formula, symmetry, case, method, remark, result
ordered WS0.25Te1.75, P3m1, "As substituting for Te (site 1 of 7), site fraction 1/28", DFT (r2SCAN), doubtful, total magnetization of the cell 0.337 μB; maximum site-projected spin moment 0.057 μB
Co4PdPt5Ni2, P1, -, DFT (r2SCAN), -, V/N 13 Å³ per atom
Y2HfN3, I4/mmm, -, PET-OMAD-S (machine-learned potential), without LO-TO splitting, ω_max(Γ) 578 cm^-1
Ta2Ni2GeSi, Pmc21, "(010) surface, 14.1 Å film", DFT-PBEsol, -, surface energy per unit area 2.7 J m-2